Simulation summary

V15Rh in Pm-3m, No. 221; DFT-r2SCAN; density of states within about 0.4 eV of the Fermi level: 1.383 states/eV per atom
Rb2CaBr4 in C2/m, Te substituting for Br (next to 2 Ca), 1 in 20; DFT-r2SCAN; substitution energy: 3.0 eV
CoAg2Al2 in R3m, Ni substituting for Co, 1 in 7; PET-OMat-S (machine-learned potential); substitution energy: -0.5 eV
Pt3TeS2Se3 in Cm, neutral S vacancy (site 2 of 2), 27-atom cell, from the pure elements; BEEF-vdW (remark: doubtful: it includes the strain energy of another functional's geometry); formation energy: 1.1 eV
ordered W1.5Mo0.5Cr in P4/mmm, No. 123; r2SCAN+rVV10; density of states within about 0.2 eV of the Fermi level: 0.494 states/eV per atom
HfVO4 in C2/m, No. 12, (100) surface plane, 12.1 Å thick film; DFT-PBEsol; largest spin moment on one atom: 0.747 μB
CoNi4Al5 in C2/m, No. 12; PET-OMat-S (machine-learned potential) (remark: without LO-TO splitting); highest zone-center phonon: 351 cm-1
TiMoS4 in Cm, sheet, 2 layers; rev-vdW-DF2; ionization potential: 6.4 eV
MgZrCo4 in F-43m, Al substituting for Mg, 1 in 4; DFT-PBEsol (remark: doubtful); net spin moment of the cell: 11.21 μB
GeS2 in Fdd2, No. 43, Co_Ge (site 1 of 2), 1/12 substitution; DFT-r2SCAN; net spin moment of the cell: 3 μB; largest spin moment on one atom: 1.997 μB
Ti4GeN3 in P6_3/mmc, No. 194; DFT-HSE06; bulk modulus: 234 GPa
Ca2Au2Cu in Immm, (100) surface, 6.3 Å film; TM (remark: doubtful); density of states within about 0.2 eV of the Fermi level: 0.601 states/eV per atom